crystal	space group	case	method	result
AlAs	F-43m	under a constant hydrostatic pressure of 4 GPa, in shear on (111) along [11-2], other stresses relaxed, stress and strain counted from the hydrostatic state	DFT (r2SCAN)	ΔV/V0 at shear strain γ = 21% -1.6 %; ΔV/V0 at shear strain γ = 24.5% -2.2 %; ΔV/V0 at shear strain γ = 28% -2.9 %; ΔV/V0 at shear strain γ = 31.5% -3.7 %; ΔV/V0 at shear strain γ = 35% -4.6 %; ΔV/V0 at shear strain γ = 38.5% -5.6 %
Co	Fm-3m, #225	under (111)[1-10] shear, all other stress components relaxed	DFT-PBEsol	ΔV/V0 at shear strain γ = 1.4% 0.0 %; ΔV/V0 at shear strain γ = 3.5% 0.1 %; ΔV/V0 at shear strain γ = 7% 0.2 %; ΔV/V0 at shear strain γ = 10.5% 0.4 %; ΔV/V0 at shear strain γ = 12.2% 0.5 %; ΔV/V0 at shear strain γ = 14% 0.7 %
CuPd	Pm-3m, #221	[111] tensile deformation with full transverse and shear relaxation	DFT (r2SCAN)	dilatation at 1% applied strain in tension 0.5 %; dilatation at 2.5% applied strain in tension 1.2 %; dilatation at 5% applied strain in tension 2.3 %; dilatation at 7.5% applied strain in tension 3.5 %
GaSb	F-43m, #216	uniaxial strain ⊥ (111), zero transverse strain	DFT (r2SCAN)	dilatation at 18% applied strain in tension 18.0 %